[DFT-HSE06] monoclinic CoOF₃ (space group C2/m, monoclinic): highest Co on-site moment magnitude within atom-centered spheres = 3.16 μ_B, highest O on-site moment magnitude within atom-centered spheres = 0.56 μ_B, highest F on-site moment magnitude within atom-centered spheres = 0.21 μ_B
[DFT-HSE06] orthorhombic ZnNiSiO₄ (space group Cmcm, orthorhombic): highest Ni on-site moment magnitude within atom-centered spheres = 1.74 μ_B
[DFT-HSE06] orthorhombic Rb₂ReO₂F₄ (space group Cmc2₁, orthorhombic): highest Re on-site moment magnitude within atom-centered spheres = 0.36 μ_B
[DFT-HSE06] tetragonal SrPa₂Se₅ (space group I4/mcm, tetragonal): highest Pa on-site moment magnitude within atom-centered spheres = 0.89 μ_B
[DFT-HSE06] CsHgAl2I8 (space group P-3): highest Hg on-site moment magnitude within atom-centered spheres = 0.38 μ_B
[DFT-HSE06] trigonal Mn₂PdI₆ (space group P3̄1m, trigonal): highest Mn on-site moment magnitude within atom-centered spheres = 4.62 μ_B, highest Pd on-site moment magnitude within atom-centered spheres = 1.01 μ_B
[DFT-HSE06] orthorhombic FeCoAlSi (space group Pmmm, orthorhombic): highest Co on-site moment magnitude within atom-centered spheres = 1.02 μ_B, highest Fe on-site moment magnitude within atom-centered spheres = 0.80 μ_B
[DFT-HSE06] trigonal CsHgMoCl₆ (space group P312, trigonal): highest Mo on-site moment magnitude within atom-centered spheres = 2.10 μ_B
[DFT-HSE06] trigonal RbYNiCl₆ (space group P312, trigonal): highest Ni on-site moment magnitude within atom-centered spheres = 1.70 μ_B
[DFT-HSE06] CaV2(PO4)3 (space group C2): highest V on-site moment magnitude within atom-centered spheres = 1.53 μ_B
[DFT-HSE06] monoclinic In₂CrBr₈ (space group C2/m, monoclinic): highest Cr on-site moment magnitude within atom-centered spheres = 3.59 μ_B
[DFT-HSE06] trigonal SrCaMnF₆ (space group P312, trigonal): highest Mn on-site moment magnitude within atom-centered spheres = 4.30 μ_B
[DFT-HSE06] orthorhombic Ra₂LuMoO₆ (space group Immm, orthorhombic): highest Mo on-site moment magnitude within atom-centered spheres = 0.53 μ_B
[DFT-HSE06] NiPdTeO6 (space group P42nm): highest Ni on-site moment magnitude within atom-centered spheres = 1.68 μ_B
[DFT-HSE06] orthorhombic Rb₃Ti₂Br₉ (space group Cmc2₁, orthorhombic): highest Ti on-site moment magnitude within atom-centered spheres = 0.84 μ_B
[DFT-HSE06] monoclinic CeTiO₃Br (space group C2/m, monoclinic): highest Ce on-site moment magnitude within atom-centered spheres = 0.92 μ_B